Compound; Symmetry; Case; Theory; Remark; Result
strontium zirconium nickel antimonide SrZrNi2Sb2; R3m; -; WC; -; DOS near E_F (about ±0.2 eV) 0.229 states/eV per atom
Zr2TiSe3Te3; P3m1; at a pressure of 1.5 GPa; DFT-LDA; -; DOS near E_F (about ±0.2 eV) 0.305 states/eV per atom
Ir3Co4 intermetallic; Immm; -; DFT-LDA; -; "DOS near E_F (about ±0.2 eV) 1.465 states/eV per atom; spin polarization near E_F 2.77 %; highest spin magnetic moment among all atomic sites 0.777 μB"
AgCu intermetallic; P4/mmm; under uniaxial strain of -2.25% in the [110] direction; r2SCAN+D3(BJ); -; "DOS near E_F (about ±0.2 eV) 0.275 states/eV per atom; Fermi-surface average of v_F 10.51 10⁵ m/s"
TiSTe; P3m1; under biaxial strain of +1.2% in the (0001) plane; rev-vdW-DF2; -; "DOS near E_F (about ±0.2 eV) 0.469 states/eV per atom; elastic strain energy 1.745 meV per atom; average in-plane stress (tensile positive) 1.271 GPa"
tantalum titanium silicide TaTiSi; P-62m; -; DFT-LDA; -; DOS near E_F (about ±0.2 eV) 0.827 states/eV per atom
La2Pd2Tl intermetallic; P4/mbm; -; WC; doubtful; DOS near E_F (about ±0.2 eV) 0.563 states/eV per atom
Nb8Re; I4/mmm; -; DFT (r2SCAN); -; DOS near E_F (about ±0.2 eV) 1.088 states/eV per atom
B2 CoGa; Pm-3m; -0.75% biaxial strain in the (111) plane; WC; -; "DOS near E_F (about ±0.2 eV) 0.700 states/eV per atom; Fermi-surface average of v_F 2.649 10⁵ m/s"
TaTiMoPd intermetallic; P4mm; -; optB88-vdW; -; "DOS near E_F (about ±0.2 eV) 0.807 states/eV per atom; Fermi-surface average of v_F 3.458 10⁵ m/s"
B2 TiRu; Pm-3m; under uniaxial strain of -1% in the [111] direction; DFT (PBEsol); -; "DOS near E_F (about ±0.2 eV) 0.262 states/eV per atom; Fermi-surface average of v_F 6.931 10⁵ m/s; elastic strain energy 1.184 meV per atom; σ (uniaxial, tension positive) -2.534 GPa"
CoNiCu intermetallic; P3m1; at a pressure of 4 GPa; rSCAN; -; "DOS near E_F (about ±0.2 eV) 0.925 states/eV per atom; Fermi-surface average of v_F 3.481 10⁵ m/s; spin polarization near E_F -69.30 %; highest spin magnetic moment among all atomic sites 1.935 μB"
Zr2Al3 intermetallic; Fdd2; -3% biaxial strain parallel to (001), zero out-of-plane strain; DFT-LDA; -; DOS near E_F (about ±0.2 eV) 0.558 states/eV per atom
Mn4NiGa5 intermetallic; P4/mmm; with the lattice vectors of Mn4NiAl5; DFT-LDA; -; "DOS near E_F (about ±0.2 eV) 0.517 states/eV per atom; spin polarization near E_F -26.13 %; highest spin magnetic moment among all atomic sites 2.392 μB"
V2Se3; C2/m; +0.8% uniaxial strain along [010]; rVV10; doubtful: the average over energy may be far from the value at the Fermi level itself, and can even change the other way; DOS near E_F (about ±0.2 eV) 0.477 states/eV per atom
SrCaPd2Sn4Si2; C2; with the lattice vectors of SrCaPd2Ga4Si2; hybrid DFT (HSE06); -; DOS near E_F (about ±0.2 eV) 0.317 states/eV per atom
TiCoNi2 intermetallic; P4/mmm; under biaxial strain of +1% in the (001) plane; DFT (PBEsol); -; "DOS near E_F (about ±0.2 eV) 0.831 states/eV per atom; Fermi-surface average of v_F 1.985 10⁵ m/s; spin polarization near E_F -56.13 %; highest spin magnetic moment among all atomic sites 0.556 μB; spin-orbit-induced magnetic anisotropy energy (positive for an easy axis) -0.006 meV per atom; K_u -0.085 MJ/m³"
δ-WC; -; under uniaxial strain of -1.5% in the [11-20] direction; LAK; -; DOS near E_F (about ±0.2 eV) 0.113 states/eV per atom
Ni2PtAl5; Imm2; -; DFT (PBEsol); -; DOS near E_F (about ±0.2 eV) 0.282 states/eV per atom
niobium sulfide NbS2; R3m; -; r2SCAN+D3(BJ); -; DOS near E_F (about ±0.2 eV) 0.689 states/eV per atom
hafnium magnesium titanium arsenide HfMgTi2As2; I4mm; -; mTASK; doubtful: the average over energy may be far from the value at the Fermi level itself, and can even change the other way; DOS near E_F (about ±0.2 eV) 0.750 states/eV per atom
Ru3Ni intermetallic; P63/mmc; at a pressure of 8 GPa; DFT (PBEsol); doubtful; DOS near E_F (about ±0.2 eV) 1.203 states/eV per atom
Ag2NiAu intermetallic; P4/mmm; at a pressure of 3 GPa; MVS; doubtful: the average over energy may be far from the value at the Fermi level itself, and can even change the other way; DOS near E_F (about ±0.2 eV) 0.586 states/eV per atom
VZrCN; R3m; under uniaxial strain of +0.5% in the [0001] direction; DFT (r2SCAN); -; "DOS near E_F (about ±0.2 eV) 0.437 states/eV per atom; Fermi-surface average of v_F 4.073 10⁵ m/s; elastic strain energy 0.318 meV per atom; σ (uniaxial, tension positive) 2.127 GPa"
LaLiCu2Ni2 intermetallic; P-3m1; -; N12; -; DOS near E_F (about ±0.2 eV) 0.494 states/eV per atom
IrAgCu2Al4 intermetallic; P3m1; under uniaxial strain of -0.8% in the [0001] direction; optB88-vdW; -; DOS near E_F (about ±0.2 eV) 0.230 states/eV per atom
cesium potassium titanium fluoride Cs2KTiF6; Fm-3m; under biaxial strain of -2.25% in the (111) plane; DFT (r2SCAN); doubtful: the cells may be in different spin or electronic states, so their differences needn't come from the stated change; "DOS near E_F (about ±0.2 eV) 0.558 states/eV per atom; elastic strain energy -5.150 meV per atom"
FeCu2Ga3 intermetallic; P4/mmm; -; DFT (PBEsol); -; "DOS near E_F (about ±0.2 eV) 0.262 states/eV per atom; Hill-averaged shear modulus G_H 52.84 GPa; polycrystalline Young's modulus (Hill) 141.0 GPa; C11 194.4 GPa; C12 120.7 GPa; C13 116.3 GPa"
Mn2FeCoNi2; P3m1; -; SOGGA; -; "DOS near E_F (about ±0.2 eV) 1.154 states/eV per atom; spin polarization near E_F -53.17 %; highest spin magnetic moment among all atomic sites 3.279 μB"
Ba2IrO4; I4/mmm; -1% biaxial strain in the (001) plane; rev-vdW-DF2; -; "DOS near E_F (about ±0.2 eV) 0.528 states/eV per atom; elastic strain energy 2.808 meV per atom; average in-plane stress (tensile positive) -3.145 GPa"
AuZn2; Immm; on the lattice of AuAg2; PBEsol+D3+SOC; -; DOS near E_F (about ±0.2 eV) 0.270 states/eV per atom
Ti2Ni4ZnAl intermetallic; P-3m1; -; hybrid DFT (HSE06); -; DOS near E_F (about ±0.2 eV) 0.630 states/eV per atom